According to HSE06 (relaxed in HSE06), amorphous indium zinc oxide (1:2 In:Zn) with one O replaced by N (host O site with Zn/In/Zn/In neighbours originally at 2.00/2.08/2.09/2.09 Å) (remark: a learned potential made the glass; not checked against measurements, and a related check on crystals missed; the RPA puts such levels lower in energy; one site in one model; may include the glass's own relaxation; a lower form of another sort isn't counted) has a transition level below conduction band (+1/-1) of 0.17 eV.